Simulation summary

Calculations on a surface F atom (bonded to 2 Hf; 0.3 Å below the adsorbate-free surface's top heavy atom; one of 2 alike) beside intact adsorbed Si(OEt)4 on HfO2(-111) (monoclinic, fluorinated, F coverage 18.3 nm⁻²) (coverage 0.76 × 10¹⁴ cm⁻²) with r2SCAN ΔSCF on r2SCAN+rVV10 geometries (remark: its lab check passed, but had no case like this; the surface is metastable, as it has a lower form; a bond of the surface opens) yield a F 1s BE (vs. E_vac of the adsorbate-free surface, one-point calibration to experiment) of 692.61 eV.